Calculated properties

Task: estimate the r2SCAN+rVV10 result for Cmcm YGe₃(010) on a Pmn2₁ Te₂SO₇(010) substrate (remark: this method failed a lab check: work of separation).
Answer: work of separation per unit area 1.89 J m-2

Task: estimate the r2SCAN+rVV10 result for Fm3̄m ScAs(100) on an I4/mmm In(101) substrate.
Answer: work of separation per unit area 0.886 J m-2, shortest film–substrate distance 2.80 angstrom and ΔΦ (ScAs relative to In) 0.302 eV

Task: estimate the r2SCAN+rVV10 result for Fm3̄m Au(111) on an I4₁/a SrWO₄(112) substrate (remark: this method failed a lab check: work of separation).
Answer: work of separation per unit area 0.539 J m-2

Q: What does r2SCAN+rVV10 give for P31c Si₃N₄(101̄0) on an I4̄2m Zr₃GeO₈(101) substrate?
A: The work of separation per unit area is 2.57 J m-2, the shortest film–substrate distance is 1.58 angstrom and the interfacial dipole is 0.730 eV.

Task: estimate the r2SCAN+rVV10 result for Fm-3m ZrC(100) on Pbam Bi2Al4O9(100), fit 3 (remark: this method failed a lab check: work of separation).
Answer: work of separation per unit area 0.249 J m-2

Task: estimate the r2SCAN+rVV10 result for Pc Ag₂ZnSiO₄(010) on a Fdd2 PtF₄(110) substrate.
Answer: work of separation per unit area 1.47 J m-2, shortest film–substrate distance 2.06 angstrom and interfacial dipole -1.67 eV

Task: estimate the r2SCAN+rVV10 result for I4₁/amd Sn(101) on a Pm3̄m RuAl(100) substrate, lattice match 3.
Answer: work of separation per unit area 4.28 J m-2, shortest film–substrate distance 2.61 angstrom and ΔΦ (Sn relative to RuAl) -0.389 eV

Task: estimate the r2SCAN+rVV10 result for P6̄2m TaN(101̄1) on a Fm3̄m ScS(100) substrate.
Answer: work of separation per unit area 1.92 J m-2, shortest film–substrate distance 2.13 angstrom and ΔΦ (TaN relative to ScS) 1.34 eV